Simulation summary

Calculations on AuNi2Sn (Cmcm, No. 63) (+1.2% strain applied along the [100] axis) with DFT-PBEsol yield a lattice constant a of 6.139 Å, a lattice constant b of 8.729 Å, a lattice constant c of 4.260 Å, a density of 12.60 g/cm³, a mean distance to the nearest neighbour of 2.585 Å and a shortest distance from Sn to its first shell of neighbours of 2.577 Å.
Calculations on C5Hf2V2W (R-3m, No. 166) with WC yield a density of states within about 0.2 eV of the Fermi level of 0.324 states/eV per atom.
With PBEsol+D3(BJ), we obtain for zincblende GaP (F-43m, No. 216) (sheared by +4.5% between the [110] and [001] axes) a lowest optical phonon at the zone centre (negative if imaginary) of 370.2 cm⁻¹.
With DFT-PBE, we obtain for wurtzite CSn a volume of 16 Å³ per atom.